r2SCAN on HSE06 geometries predicts that a Zn substitutional on Si (Zn_Si) in 3C-SiC (3C polytype, charge -1, spin 1/2, about C3v symmetry, nucleus: C with 4 Si at 1.88 to 1.90 Å, 2.93 Å from the atom with the most spin, mean of 3 alike) (remark: in a test radical the isotropic part was over 25% off the all-electron value) has an A_iso(¹³C) of 15.8 MHz and a dipolar part of the ¹³C hyperfine interaction, (A∥ − A_iso)/2 of 5.18 MHz.